DFT results

- gaseous Sc(NHMe)3⁺, doublet, cation of: tris(methylamido)scandium: ωB97X-D3(BJ) shortest distance from the central scandium atom to a ligand nitrogen atom 1.928 Å, longest Sc(center)–N(ligand) distance 2.270 Å, smallest angle between two Sc–N bonds at the same Sc atom 108 °, ∠(N–Sc–N)_max 123 °